First-principles data

ordered LiZnAs0.25P0.75 [P-43m, no. 215] was studied in DFT (r2SCAN) (remark: doubtful: it includes the strain energy of another functional's geometry), where its mixing enthalpy with respect to F-43m LiZnP and F-43m LiZnAs equals 3.630 meV atom⁻¹.